Calculated properties

We ran HSE06 on Na9TaV2Te12 in P3m1 and found that its theoretical band gap is 1.01 eV. When a Sc2Te3(010) slab in Immm (thickness t = 17.3 Å) is calculated with HSE06, the theoretical band gap is 1.02 eV. We ran r2SCAN-L on Mo3GeSi5 in Imm2 and found that its theoretical band gap is 0.00 eV. We ran HSE06+D3(BJ) on a sheet of HfZrS2Se2 in C2/m (2 layers) and found that its theoretical band gap is 1.45 eV.